Relaxed structures from a DFT study of interstitial H near the interface of nitrided SiO2 on 4H-SiC(11-20)

They can include metastable forms and reference structures, such as a clean host or a free molecule. Learned potentials proposed many of the starting structures, and made any amorphous part.

A periodic cell (C68H5N12O60Si107, net moment 1 μB), relaxed in r2SCAN:
252
Lattice="10.6618 0 0 0 10.0772 0 0.2082 1.0451 27.3764" pbc="T T T"
Si 2.623 0.18 0.604
C 2.714 2.139 0.569
Si 0.94 2.889 0.64
Si 8.003 0.4 0.744
Si 9.944 5.393 0.692
Si 6.185 7.821 0.716
C 6.292 9.693 0.707
Si 6.259 2.859 0.779
Si 4.581 5.294 0.779
Si 0.92 7.853 0.777
N 7.846 2.154 0.907
N 6.206 4.612 0.897
N 0.87 4.652 0.855
N 4.613 7.045 0.913
N 9.998 7.144 0.905
N 0.993 9.616 0.856
C 0.033 2.137 2.136
C 8.928 4.675 2.129
C 3.61 9.668 2.13
Si 0.066 0.249 2.176
Si 5.366 0.271 2.203
C 5.341 2.155 2.244
Si 3.577 2.754 2.205
Si 8.904 2.784 2.176
C 3.578 4.65 2.221
Si 1.815 5.282 2.204
Si 7.159 5.292 2.198
C 1.867 7.163 2.219
C 7.197 7.179 2.154
Si 3.637 7.762 2.211
Si 8.97 7.807 2.186
C 8.954 9.708 2.17
Si 2.714 0.229 3.713
Si 8.064 0.258 3.74
C 2.69 2.128 3.729
Si 0.914 2.763 3.723
C 0.932 4.655 3.748
Si 9.818 5.292 3.728
Si 6.293 7.808 3.734
C 0.934 9.697 3.741
C 6.281 9.7 3.731
C 8.059 2.16 3.751
Si 6.267 2.777 3.762
C 6.281 4.67 3.759
Si 4.491 5.285 3.761
C 4.513 7.185 3.767
C 9.826 7.193 3.751
Si 0.953 7.804 3.754
Si 0.059 0.251 5.281
Si 5.392 0.25 5.274
C 0.048 2.145 5.274
C 5.38 2.145 5.289
Si 3.599 2.762 5.275
Si 8.937 2.773 5.288
C 3.603 4.652 5.289
C 8.938 4.662 5.274
Si 1.826 5.284 5.283
Si 7.163 5.294 5.288
C 1.841 7.181 5.285
C 7.174 7.188 5.275
Si 3.619 7.808 5.29
Si 8.948 7.811 5.286
C 3.613 9.697 5.264
C 8.944 9.7 5.279
C 2.718 2.145 6.819
C 8.049 2.149 6.827
Si 0.942 2.769 6.813
Si 6.272 2.773 6.823
C 0.943 4.657 6.82
C 6.276 4.662 6.825
Si 4.499 5.289 6.823
Si 9.832 5.292 6.814
C 4.506 7.185 6.826
C 9.838 7.186 6.818
Si 0.953 7.809 6.817
Si 6.282 7.811 6.812
C 0.95 9.697 6.82
C 6.279 9.7 6.812
Si 2.724 10.329 6.812
Si 8.056 10.332 6.818
C 1.846 7.185 8.347
C 7.176 7.188 8.345
Si 5.393 10.333 8.35
C 10.718 2.146 8.352
C 5.385 2.15 8.355
Si 3.61 2.772 8.361
Si 8.941 2.772 8.363
C 3.612 4.661 8.358
C 8.944 4.66 8.354
Si 1.836 5.291 8.353
Si 7.169 5.295 8.357
Si 3.621 7.812 8.361
Si 8.952 7.811 8.352
C 3.617 9.701 8.354
C 8.95 9.7 8.354
Si 0.064 10.33 8.361
C 2.72 2.149 9.907
C 8.05 2.15 9.905
Si 0.941 2.769 9.892
Si 6.274 2.777 9.889
C 0.947 4.657 9.889
C 6.281 4.665 9.894
Si 4.507 5.295 9.89
Si 9.832 5.289 9.892
C 4.519 7.192 9.899
C 9.848 7.185 9.882
Si 0.965 7.808 9.881
Si 6.295 7.815 9.882
C 0.958 9.698 9.903
C 6.288 9.703 9.88
Si 2.734 10.33 9.901
Si 8.064 10.333 9.893
C 10.716 2.145 11.426
C 5.393 2.162 11.423
Si 3.605 2.78 11.448
C 3.63 4.672 11.427
C 8.934 4.656 11.437
Si 1.845 5.283 11.418
Si 7.161 5.3 11.432
C 1.863 7.188 11.402
C 7.188 7.198 11.412
Si 3.643 7.814 11.444
Si 8.976 7.815 11.417
C 3.628 9.71 11.447
C 8.953 9.707 11.43
Si 5.413 10.338 11.416
Si 10.733 10.325 11.447
Si 8.931 2.762 11.454
Si 9.855 5.3 12.946
C 9.901 7.187 12.946
C 8.032 2.141 13.032
C 2.684 2.162 13.029
Si 0.907 2.744 12.991
Si 6.263 2.783 12.98
C 0.944 4.644 12.964
C 6.277 4.675 13.011
Si 4.494 5.309 12.987
C 4.566 7.19 13.014
Si 1.009 7.804 12.954
Si 6.334 7.812 12.975
C 0.972 9.694 13.025
C 6.313 9.708 12.961
Si 8.088 10.314 13.001
Si 2.728 10.353 12.992
N 2.022 7.124 14.226
N 10.591 2.027 14.297
N 5.243 2.152 14.267
N 3.505 4.649 14.3
N 7.338 7.152 14.274
N 9.036 9.598 14.334
Si 1.891 5.389 14.401
Si 8.955 7.834 14.43
Si 5.377 10.463 14.394
Si 9.007 2.781 14.525
Si 3.66 2.897 14.455
C 9.011 4.683 14.53
Si 7.254 5.39 14.46
Si 3.598 7.834 14.482
C 3.673 9.7 14.473
Si 10.63 10.348 14.488
H 3.172 10.071 15.383
O 6.357 10.097 15.627
O 0.926 5.167 15.721
O 9.66 7.125 15.736
H 8.436 2.286 15.796
O 6.476 4.918 15.8
Si 9.985 5.516 15.902
O 4.159 7.324 15.922
O 0.568 9.899 15.949
O 3.133 2.575 15.975
O 4.163 4.688 17.133
Si 5.754 5.026 17.224
Si 6.399 9.966 17.214
Si 1.397 10.399 17.267
Si 3.322 3.339 17.41
O 9.504 5.06 17.379
Si 4.634 7.557 17.449
O 5.114 9.087 17.655
O 7.751 9.256 17.704
O 6.405 1.358 17.84
O 5.86 6.544 17.755
O 0.477 1.378 18.113
O 1.887 3.598 18.088
O 6.404 3.956 18.239
O 1.853 9.261 18.332
O 4.197 2.492 18.491
O 3.443 7.246 18.502
Si 5.803 2.538 18.732
Si 0.917 2.662 18.992
Si 9.795 4.978 18.963
O 9.945 8.945 18.98
Si 8.369 9.196 19.195
O 0.378 5.949 19.339
O 10.23 3.467 19.362
Si 2.712 8.386 19.38
H 10.543 9.376 19.594
O 8.529 5.451 19.87
O 7.646 7.965 19.968
O 8.126 10.552 20.05
O 3.879 9.231 20.108
O 1.745 2.198 20.299
O 6.217 2.332 20.269
O 1.726 7.805 20.534
Si 0.579 6.694 20.762
Si 8.323 6.772 20.812
Si 7.082 1.201 21.045
O 9.808 7.29 21.256
Si 4.46 9.731 21.524
O 6.025 10.152 21.545
Si 2.271 1.837 21.766
O 3.627 0.987 21.853
O 0.97 5.627 21.921
O 7.408 6.477 22.098
O 7.953 1.933 22.198
O 1.084 0.987 22.486
O 4.226 8.534 22.584
O 2.609 3.153 22.651
O 9.582 4.088 22.663
Si 8.252 3.238 23.112
O 6.899 4.138 23.083
Si 10.765 5.101 23.187
Si 6.768 5.726 23.386
O 5.243 6.269 23.634
Si 4.902 7.855 23.881
O 10.119 6.327 23.987
O 6.362 8.506 24.054
Si 0.996 10.82 24.085
Si 2.271 3.372 24.219
O 1.12 4.487 24.273
O 1.919 9.576 24.504
O 10.119 10.663 24.478
O 8.593 2.757 24.625
O 7.638 5.952 24.743
O 1.629 2.027 24.844
O 8.852 8.235 25.046
O 7.538 10.504 25.026
O 3.558 3.755 25.1
Si 9.056 6.636 25.14
Si 8.884 1.292 25.226
O 4 8.217 25.185
Si 7.4 8.914 25.197
Si 2.834 9.179 25.778
Si 4.028 4.001 26.624
O 9.522 6.119 26.599
O 6.881 8.39 26.627
O 3.377 10.499 26.618
O 9.163 1.277 26.808
O 5.583 3.483 26.827
H 0.403 3.621 26.784
O 4.103 5.629 26.847
O 1.857 8.382 26.791
H 5.966 11.088 27.191

A periodic cell (C68H5N12O60Si107, net moment 1 μB), relaxed in r2SCAN:
252
Lattice="10.6618 0 0 0 10.0772 0 0.2082 1.0451 27.3764" pbc="T T T"
Si 2.621 0.166 0.61
C 2.712 2.125 0.565
Si 8.001 0.394 0.74
Si 0.935 2.877 0.652
Si 9.936 5.385 0.701
Si 6.176 7.815 0.713
C 6.289 9.687 0.699
Si 6.26 2.848 0.794
N 0.861 4.642 0.846
Si 4.576 5.28 0.784
Si 0.916 7.836 0.781
N 0.989 9.599 0.844
N 7.848 2.145 0.908
N 6.202 4.602 0.893
N 4.603 7.035 0.893
N 9.991 7.135 0.893
C 0.031 2.124 2.139
C 8.92 4.664 2.125
C 7.191 7.167 2.139
C 3.607 9.655 2.121
Si 0.064 0.236 2.18
Si 5.363 0.26 2.207
C 5.337 2.143 2.25
Si 3.572 2.742 2.216
Si 8.903 2.773 2.189
C 3.57 4.637 2.217
Si 1.808 5.268 2.208
Si 7.152 5.282 2.202
C 1.862 7.148 2.213
Si 3.631 7.751 2.213
Si 8.964 7.797 2.184
C 8.951 9.695 2.154
Si 2.708 0.21 3.714
Si 8.062 0.246 3.741
C 2.684 2.114 3.734
Si 0.907 2.751 3.733
C 0.925 4.642 3.748
Si 9.813 5.279 3.733
C 9.821 7.18 3.744
Si 6.288 7.797 3.73
C 0.928 9.685 3.738
C 6.276 9.688 3.727
C 8.053 2.148 3.755
Si 6.263 2.765 3.773
C 6.276 4.658 3.758
Si 4.484 5.274 3.764
C 4.509 7.171 3.758
Si 0.951 7.794 3.757
Si 0.051 0.239 5.284
Si 5.385 0.24 5.278
C 0.042 2.132 5.283
C 5.374 2.134 5.294
Si 3.594 2.75 5.285
Si 8.931 2.761 5.296
C 3.598 4.639 5.289
C 8.931 4.649 5.275
Si 1.822 5.274 5.284
Si 7.158 5.283 5.291
C 1.835 7.168 5.282
C 7.168 7.176 5.266
Si 3.611 7.798 5.284
Si 8.942 7.802 5.285
C 3.608 9.685 5.261
C 8.938 9.688 5.274
C 2.71 2.133 6.827
C 8.042 2.136 6.836
Si 0.936 2.758 6.823
Si 6.264 2.762 6.829
C 0.94 4.645 6.822
C 6.271 4.65 6.827
Si 4.494 5.277 6.824
Si 9.828 5.283 6.815
C 4.502 7.173 6.819
C 9.835 7.173 6.813
Si 0.948 7.798 6.816
Si 6.279 7.802 6.809
C 0.944 9.686 6.826
C 6.274 9.688 6.811
Si 2.721 10.317 6.816
Si 8.05 10.315 6.818
C 1.841 7.174 8.345
C 7.172 7.175 8.339
Si 8.946 7.801 8.343
Si 5.384 10.32 8.344
C 5.377 2.138 8.363
C 10.711 2.135 8.365
Si 3.603 2.762 8.365
Si 8.937 2.76 8.371
C 3.606 4.649 8.362
C 8.941 4.648 8.357
Si 1.832 5.281 8.354
Si 7.167 5.285 8.353
Si 3.615 7.803 8.356
C 3.61 9.69 8.354
C 8.945 9.688 8.355
Si 10.719 10.32 8.37
C 2.712 2.136 9.918
C 8.043 2.137 9.916
Si 0.932 2.757 9.902
Si 6.269 2.765 9.891
C 0.943 4.645 9.895
C 6.279 4.653 9.896
Si 4.504 5.285 9.888
Si 9.829 5.277 9.89
C 4.516 7.179 9.894
C 9.845 7.172 9.878
Si 0.962 7.8 9.881
Si 6.291 7.805 9.872
C 0.952 9.687 9.92
C 6.283 9.691 9.879
Si 2.725 10.314 9.899
Si 8.061 10.322 9.894
C 10.707 2.131 11.447
C 5.386 2.151 11.429
Si 3.6 2.768 11.45
C 8.931 4.644 11.444
C 3.629 4.66 11.433
Si 1.843 5.273 11.414
Si 7.16 5.29 11.425
C 1.857 7.178 11.407
C 7.186 7.186 11.407
Si 3.636 7.805 11.427
Si 8.974 7.805 11.409
C 8.948 9.695 11.438
Si 5.407 10.327 11.404
Si 8.925 2.751 11.456
C 3.62 9.699 11.45
Si 10.723 10.31 11.462
Si 9.856 5.288 12.942
C 9.898 7.174 12.948
C 2.672 2.146 13.04
C 8.026 2.129 13.047
Si 0.898 2.725 13.003
Si 6.258 2.775 12.974
C 0.942 4.629 12.972
C 6.277 4.664 13.016
Si 4.494 5.292 12.983
C 4.566 7.175 13.005
Si 1.004 7.793 12.955
Si 6.332 7.803 12.96
C 6.304 9.696 12.952
Si 2.715 10.34 12.991
Si 8.079 10.301 12.997
C 0.963 9.681 13.08
N 2.023 7.111 14.234
N 10.587 2.01 14.334
N 5.235 2.147 14.267
N 3.507 4.632 14.316
N 7.332 7.144 14.277
Si 3.652 2.878 14.45
Si 1.896 5.374 14.392
Si 7.259 5.385 14.446
Si 3.598 7.824 14.45
Si 8.947 7.824 14.415
N 9.02 9.587 14.353
Si 5.351 10.46 14.352
Si 9.001 2.767 14.531
C 9.015 4.673 14.546
C 3.66 9.686 14.476
Si 10.606 10.336 14.543
H 3.144 10.044 15.377
O 6.333 10.117 15.593
O 0.942 5.165 15.73
O 9.659 7.127 15.741
H 8.427 2.282 15.81
O 6.497 4.928 15.814
Si 10.004 5.519 15.887
O 4.182 7.319 15.903
O 3.153 2.531 15.996
O 0.443 9.916 16.097
O 4.18 4.697 17.144
Si 5.77 5.044 17.219
Si 6.384 10.022 17.161
Si 3.353 3.333 17.393
O 9.597 5.112 17.421
Si 4.676 7.583 17.395
O 7.751 9.321 17.605
O 5.125 9.118 17.652
Si 0.491 10 17.708
O 6.42 1.401 17.813
O 5.868 6.563 17.772
O 1.928 3.601 18.091
O 0.405 1.462 18.163
O 6.423 4.001 18.268
O 1.895 9.412 18.326
O 4.223 2.506 18.502
O 3.466 7.338 18.481
O 10.062 9.172 18.593
Si 5.827 2.571 18.721
Si 0.983 2.686 19.024
Si 9.936 5.067 18.979
Si 8.505 9.306 19.018
O 0.519 6.104 19.346
Si 2.847 8.572 19.267
O 10.387 3.598 19.474
O 7.892 8.055 19.838
O 8.708 5.547 19.934
O 8.25 10.613 19.951
O 3.934 9.384 20.095
O 6.272 2.332 20.246
O 1.846 2.165 20.288
O 1.946 7.856 20.645
Si 0.633 6.732 20.813
Si 8.453 6.904 20.796
Si 7.205 1.232 20.978
O 9.94 7.47 21.248
H 2.482 7.981 21.463
Si 4.577 9.834 21.52
O 6.156 10.159 21.499
Si 2.342 1.86 21.779
O 3.754 1.077 21.896
O 1.052 5.728 21.983
O 8.064 1.986 22.122
O 7.499 6.647 22.055
O 1.182 0.952 22.465
O 4.227 8.563 22.489
O 2.599 3.197 22.65
O 9.699 4.115 22.663
O 7.011 4.24 22.921
Si 8.326 3.291 23.056
Si 10.825 5.146 23.248
Si 6.834 5.809 23.298
O 5.287 6.322 23.503
Si 4.903 7.883 23.835
O 10.137 6.376 23.989
O 6.334 8.575 24.021
Si 0.995 10.838 24.073
Si 2.306 3.392 24.24
O 1.202 4.559 24.313
O 10.099 10.737 24.402
O 1.879 9.573 24.506
O 8.572 2.807 24.58
O 7.652 5.998 24.682
O 1.621 2.052 24.817
O 8.832 8.278 25.01
O 7.527 10.548 24.967
O 3.609 3.727 25.098
Si 9.055 6.685 25.145
O 3.951 8.208 25.097
Si 8.868 1.339 25.198
Si 7.38 8.964 25.182
Si 2.813 9.169 25.78
Si 4.042 3.985 26.645
O 9.509 6.14 26.585
O 6.852 8.417 26.59
O 3.366 10.487 26.595
O 9.144 1.295 26.771
O 5.595 3.467 26.831
H 0.403 3.605 26.79
O 4.108 5.617 26.835
O 1.849 8.358 26.781
H 5.956 11.089 27.191

A periodic cell (C68H5N12O60Si107, charge -1), relaxed in r2SCAN:
252
Lattice="10.6618 0 0 0 10.0772 0 0.2082 1.0451 27.3764" pbc="T T T"
Si 2.633 0.17 0.586
C 2.724 2.13 0.558
Si 0.951 2.883 0.625
Si 8.009 0.409 0.734
Si 9.954 5.387 0.682
Si 6.204 7.815 0.713
C 6.299 9.69 0.706
Si 6.261 2.858 0.782
Si 4.584 5.284 0.765
Si 0.937 7.845 0.763
N 7.845 2.159 0.924
N 0.879 4.646 0.861
N 6.209 4.609 0.902
N 4.628 7.037 0.909
N 10.01 7.138 0.904
N 1.003 9.607 0.855
C 0.04 2.134 2.132
C 8.933 4.675 2.13
C 3.614 9.664 2.131
Si 0.073 0.245 2.167
Si 5.37 0.268 2.199
C 5.343 2.151 2.249
Si 3.578 2.747 2.192
Si 8.91 2.785 2.177
C 3.581 4.646 2.218
Si 1.82 5.279 2.203
Si 7.163 5.29 2.197
C 1.874 7.16 2.222
C 7.204 7.177 2.164
Si 3.646 7.758 2.203
Si 8.979 7.805 2.181
C 8.959 9.706 2.165
Si 2.717 0.227 3.708
Si 8.067 0.256 3.736
C 2.691 2.127 3.727
Si 0.916 2.76 3.719
Si 9.82 5.292 3.727
Si 6.296 7.807 3.734
C 0.935 9.696 3.743
C 6.283 9.7 3.732
C 8.061 2.159 3.756
Si 6.267 2.774 3.762
C 0.933 4.653 3.751
C 6.282 4.668 3.762
Si 4.492 5.282 3.757
C 4.515 7.183 3.768
C 9.83 7.193 3.753
Si 0.957 7.803 3.752
Si 0.058 0.251 5.283
Si 5.391 0.25 5.273
C 0.047 2.145 5.277
C 5.378 2.146 5.292
Si 3.596 2.761 5.273
Si 8.936 2.772 5.29
C 3.601 4.652 5.291
C 8.936 4.662 5.277
Si 1.823 5.284 5.285
Si 7.161 5.294 5.29
C 1.839 7.182 5.291
C 7.173 7.189 5.281
Si 3.618 7.808 5.29
Si 8.947 7.811 5.286
C 3.611 9.697 5.267
C 8.942 9.7 5.282
C 2.713 2.147 6.822
C 8.044 2.151 6.832
Si 0.937 2.77 6.817
Si 6.266 2.774 6.825
C 0.939 4.659 6.826
C 6.271 4.664 6.829
Si 4.493 5.29 6.826
Si 9.827 5.294 6.817
C 4.501 7.187 6.831
C 9.833 7.188 6.823
Si 0.948 7.81 6.822
Si 6.277 7.813 6.815
C 0.944 9.699 6.83
C 6.274 9.701 6.816
Si 2.72 10.33 6.816
Si 8.052 10.334 6.82
C 7.168 7.191 8.35
C 10.71 2.149 8.361
C 5.377 2.153 8.358
Si 3.6 2.775 8.366
Si 8.933 2.774 8.37
C 3.603 4.664 8.363
C 8.935 4.663 8.358
Si 1.826 5.293 8.361
Si 7.16 5.298 8.362
C 1.836 7.189 8.356
Si 3.612 7.815 8.366
Si 8.944 7.814 8.356
C 3.607 9.705 8.362
C 8.941 9.703 8.361
Si 5.385 10.336 8.352
Si 10.718 10.333 8.374
C 2.709 2.153 9.914
C 8.04 2.155 9.911
Si 0.929 2.772 9.905
Si 6.262 2.781 9.894
C 0.935 4.662 9.898
C 6.269 4.67 9.899
Si 4.494 5.299 9.899
Si 9.82 5.293 9.899
C 4.507 7.196 9.905
C 9.836 7.189 9.887
Si 0.953 7.813 9.893
Si 6.283 7.819 9.887
C 0.945 9.703 9.926
C 6.276 9.707 9.883
Si 2.721 10.334 9.913
Si 8.054 10.338 9.902
C 5.379 2.168 11.425
C 10.701 2.15 11.442
C 3.615 4.677 11.435
C 8.92 4.662 11.443
Si 1.829 5.289 11.431
Si 7.146 5.307 11.44
C 1.847 7.196 11.415
C 7.174 7.204 11.416
Si 8.962 7.822 11.422
C 8.938 9.714 11.442
Si 5.397 10.344 11.418
Si 3.589 2.784 11.461
Si 8.917 2.768 11.465
Si 3.628 7.819 11.453
C 3.61 9.716 11.459
Si 10.717 10.33 11.484
C 9.883 7.198 12.946
C 2.664 2.166 13.04
C 8.017 2.153 13.042
Si 0.888 2.745 13.014
Si 6.246 2.794 12.985
C 0.926 4.649 12.974
C 6.26 4.684 13.017
Si 4.475 5.311 13.001
Si 9.839 5.31 12.955
C 4.549 7.194 13.017
Si 0.992 7.814 12.975
Si 6.315 7.82 12.978
C 6.293 9.716 12.954
Si 8.07 10.326 13.015
Si 2.706 10.357 13.015
C 0.949 9.702 13.088
N 2.01 7.128 14.234
N 10.571 2.037 14.324
N 5.22 2.163 14.257
N 3.482 4.646 14.309
N 7.32 7.163 14.275
N 9.012 9.612 14.346
Si 1.873 5.394 14.415
Si 8.933 7.854 14.425
Si 5.352 10.476 14.384
Si 8.991 2.8 14.541
Si 3.638 2.893 14.48
C 8.993 4.704 14.536
Si 7.234 5.402 14.473
Si 3.587 7.837 14.492
C 3.653 9.705 14.491
Si 10.603 10.362 14.592
H 3.145 10.059 15.399
O 6.366 10.139 15.582
O 0.899 5.186 15.723
O 9.666 7.167 15.717
H 8.409 2.307 15.808
O 6.461 4.926 15.808
Si 9.965 5.554 15.906
O 4.168 7.308 15.907
O 3.133 2.532 15.994
O 0.444 9.966 16.108
O 4.146 4.679 17.108
Si 5.728 5.036 17.235
Si 6.388 10.012 17.17
Si 3.291 3.341 17.423
O 9.446 5.174 17.377
Si 4.62 7.579 17.443
O 5.127 9.105 17.583
O 7.772 9.341 17.594
O 6.353 1.406 17.78
O 5.84 6.556 17.754
Si 0.586 9.993 17.76
O 1.841 3.636 18.019
O 0.51 1.439 18.23
O 2.002 9.366 18.209
O 6.375 3.977 18.259
O 4.166 2.516 18.521
O 3.428 7.32 18.483
O 10.094 9.166 18.562
Si 5.776 2.55 18.74
Si 9.788 5.06 18.956
Si 8.544 9.305 19.013
Si 0.911 2.77 19.053
O 10.159 3.536 19.269
O 0.384 6.027 19.309
Si 2.776 8.526 19.381
O 7.91 8.061 19.824
O 8.549 5.525 19.895
O 8.27 10.629 19.908
O 4.074 9.202 20.072
O 6.264 2.292 20.239
O 1.681 2.664 20.431
O 1.797 7.868 20.492
H 2.089 10.533 20.523
Si 0.665 6.76 20.735
Si 8.427 6.883 20.791
Si 7.204 1.182 20.965
O 9.907 7.373 21.252
Si 4.609 9.725 21.51
O 6.211 10.082 21.472
Si 2.288 1.571 21.553
O 3.818 0.954 21.948
O 1.061 5.684 21.878
O 8.068 1.939 22.109
O 7.464 6.626 22.058
O 1.055 0.97 22.516
O 4.367 8.486 22.538
O 2.693 2.914 22.614
O 9.704 4.092 22.622
O 7.038 4.188 22.935
Si 8.363 3.245 23.022
Si 0.245 5.084 23.142
Si 6.867 5.757 23.305
O 5.338 6.248 23.62
Si 4.97 7.831 23.866
O 10.251 6.285 23.998
Si 2.371 3.252 24.116
O 6.422 8.485 24.095
Si 1.036 10.821 24.086
O 1.279 4.449 24.186
O 1.95 9.556 24.509
O 8.629 2.743 24.551
O 10.17 10.63 24.55
O 7.739 5.928 24.673
O 1.659 2.007 24.896
O 8.922 8.205 25.044
O 3.624 3.684 25.071
Si 9.146 6.607 25.101
O 7.592 10.485 25.053
Si 8.927 1.302 25.21
O 4.041 8.193 25.164
Si 7.476 8.893 25.211
Si 2.872 9.155 25.759
Si 4.043 3.975 26.584
O 9.551 6.099 26.592
O 3.411 10.467 26.632
O 6.962 8.375 26.654
O 9.172 1.341 26.806
O 5.6 3.469 26.836
H 0.407 3.624 26.774
O 4.114 5.606 26.839
O 1.899 8.364 26.799
H 5.973 11.078 27.187
